First-principles data

With r2SCAN meta-GGA, we obtain for substitutional B on the Si site adjacent to an interstitial Cu atom in α-quartz silica (P3₂21) (charge +1, C1 symmetry, local vibrational mode: the highest of 3) (remark: its lab check passed, but had no case like this; may lie within the host's longitudinal optical band) a harmonic wavenumber of 1267 cm-1, a harmonic wavenumber (¹⁰B in place of ¹¹B at the defect's B) of 1293 cm-1 and a harmonic wavenumber (¹⁸O in place of ¹⁶O at an O 1.39 Å from the defect's B) of 1255 cm-1.
With rev-vdW-DF2//r2SCAN+rVV10, we obtain for the etch step (*Si)3Si• + HBr(g) → (*Si)3SiBr + H(g) (the dangling bond taking Br from HBr) on H-Si(111) surface with each top Si atom singly terminated (supercell cross-section 1.15 nm²) (remark: r2SCAN+rVV10 missed its lab check on barriers; semilocal DFT tends to lower or remove radicals' barriers) an activation barrier (from the adsorbed state) of 0.56 eV, a transition-state energy (relative to the separated reactants) of 0.20 eV, a reverse barrier (from the adsorbed products) of -0.03 eV and an overall barrier (largest rise from any state to a later one, desorption included) of 0.63 eV.